DFT results

amorphous In-Zn oxide (In:Zn = 5:1), O atom (neighbours Zn at 1.88 Å (which has 4 O), In at 2.03 Å (5 O), In at 2.08 Å (5 O); 2.62 Å from the defect) at an O vacancy holding one H (charge +1; as H on metal; the missing O was bonded to 3 In; nearest metals In at 2.0 Å, In at 2.3 Å, In at 2.3 Å, Zn at 3.0 Å and In at 3.4 Å); HSE06 ΔSCF on r2SCAN geometries (remark: not checked against measurements; a learned potential made the glass; without the cell's charged background, about 0.2 eV higher per unit of positive charge); O 1s binding energy relative to the average for oxygen in the defect-free film: 0.05 eV